compound, symmetry, system, method, remark, result
Sn2S3Se, "P3m1, #156", -1.5% biaxial strain in the (11-20) plane, PET-OMat-S+D3(BJ) (machine-learned potential), -, "strain energy Es 2.762 meV atom⁻¹; average in-plane normal stress (+ tensile, − compressive) -1.268 GPa"
Zr2SSe2Te, -, "sheet, +1% biaxial strain in its plane", SevenNet-l3i5 (machine-learned potential), -, strain energy Es 1.610 meV atom⁻¹; mean in-plane 2D stress (positive = tensile) 0.602 N/m
Cd3Se2Te, "Cmc2_1, #36", -2.4% uniaxial strain along [100], PBEsol, -, strain energy Es 2.297 meV atom⁻¹; uniaxial normal stress (compression negative) -1.025 GPa
MnFe7, "P2/m, #10", "+3% biaxial strain in the (001) plane, other dimensions held", PBE, doubtful, strain energy Es 25.71 meV atom⁻¹
ZnCdO2, "P4/mmm, #123", +2.4% biaxial strain in the (100) plane, MACE-MPA-0 (machine-learned potential), -, "strain energy Es 9.436 meV atom⁻¹; average in-plane normal stress (+ tensile, − compressive) 5.106 GPa"
Co3Au, "Pm-3m, #221", "+4.5% uniaxial strain along [111], other dimensions held", EAM (force field), -, strain energy Es 20.60 meV atom⁻¹; uniaxial normal stress (compression negative) 11.20 GPa
SnSiGe2, "P-4m2, #115", -0.75% biaxial strain in the (100) plane, GFN1-xTB (tight binding), -, "strain energy Es 1.028 meV atom⁻¹; average in-plane normal stress (+ tensile, − compressive) -0.884 GPa"
ScInAlGaO6, R3, -2.25% biaxial strain in the (0001) plane, PBEsol, -, strain energy Es 14.61 meV atom⁻¹
InAl2BP4, "P3m1, #156", -0.75% uniaxial strain along [0001], PET-OMAD-S (machine-learned potential), -, strain energy Es 0.605 meV atom⁻¹; uniaxial normal stress (compression negative) -1.351 GPa
ZrTi2SnS8, -, "sheet, +1% biaxial strain in its plane", PBEsol, -, strain energy Es 1.725 meV atom⁻¹; mean in-plane 2D stress (positive = tensile) 0.872 N/m
Ba2TiSnO6, "P4/mmm, #123", -1% biaxial strain in the (001) plane, PBE, -, "strain energy Es 2.752 meV atom⁻¹; average in-plane normal stress (+ tensile, − compressive) -3.106 GPa"
SnSi3Ge4, Amm2, "-3% biaxial strain in the (001) plane, other dimensions held", GFN1-xTB (tight binding), -, "strain energy Es 24.03 meV atom⁻¹; average in-plane normal stress (+ tensile, − compressive) -5.727 GPa"
Mg6SeTe5, "Cmmm, #65", +0.8% biaxial strain in the (001) plane, LDA, -, "strain energy Es 1.130 meV atom⁻¹; average in-plane normal stress (+ tensile, − compressive) 0.859 GPa"
InGaTe2, "I222, #23", -2% biaxial strain in the (010) plane, MACE-MPA-0 (machine-learned potential), -, "strain energy Es 3.744 meV atom⁻¹; average in-plane normal stress (+ tensile, − compressive) -0.987 GPa"
InGa2AsSb2, I-4m2, +0.5% uniaxial strain along [100], SevenNet-l3i5+D3(BJ) (machine-learned potential), -, strain energy Es 0.105 meV atom⁻¹; uniaxial normal stress (compression negative) 0.232 GPa
Sb8Te9, "R-3m, #166", "+2% uniaxial strain along [11-20], other dimensions held", PBE+D3(BJ), -, strain energy Es 3.061 meV atom⁻¹; uniaxial normal stress (compression negative) 1.575 GPa
ScInGaN3, "P3m1, #156", -0.8% biaxial strain in the (10-10) plane, PET-OMAD-S (machine-learned potential), -, "strain energy Es 1.569 meV atom⁻¹; average in-plane normal stress (+ tensile, − compressive) -2.878 GPa"
cubic potassium niobate, -, "+3% biaxial strain in the (001) plane, other dimensions held", PBEsol, -, "strain energy Es 30.86 meV atom⁻¹; average in-plane normal stress (+ tensile, − compressive) 12.32 GPa"
Sn4SSe2Te, "Pmm2, #25", "+2% biaxial strain in the (001) plane, other dimensions held", PBEsol, -, "strain energy Es 7.084 meV atom⁻¹; average in-plane normal stress (+ tensile, − compressive) 2.211 GPa"
InFe3O6, R3, "+3% biaxial strain in the (0001) plane, other dimensions held", PET-OMat-S (machine-learned potential), -, "strain energy Es 25.93 meV atom⁻¹; average in-plane normal stress (+ tensile, − compressive) 11.55 GPa"
W3C, Pnma, "-2.4% biaxial strain in the (010) plane, other dimensions held", MACE-MPA-0 (machine-learned potential), -, "strain energy Es 35.74 meV atom⁻¹; average in-plane normal stress (+ tensile, − compressive) -19.33 GPa"
BaSnZr2O6, "Pmm2, #25", -0.5% biaxial strain in the (001) plane, PET-MAD-S 1.6 (machine-learned potential), -, "strain energy Es 0.594 meV atom⁻¹; average in-plane normal stress (+ tensile, − compressive) -1.245 GPa"
CO2 (carbon dioxide), "C2, #5", -4.5% biaxial strain in the (001) plane, PET-MAD-S 1.6+D3(BJ) (machine-learned potential), -, "strain energy Es 35.87 meV atom⁻¹; average in-plane normal stress (+ tensile, − compressive) -14.78 GPa"
chalcopyrite magnesium silicon nitride, -, +0.8% uniaxial strain along [001], PBE, -, strain energy Es 0.178 meV atom⁻¹; uniaxial normal stress (compression negative) 0.708 GPa